First-principles data

GaB4N3P2 in R3m | DFT-PBEsol | median energy of the optical transitions: 7.105 eV
rhombohedral KScC2O6 in R-3, with the lattice vectors of KTlC2O6 | DFT-r2SCAN | median energy of the optical transitions: 10.45 eV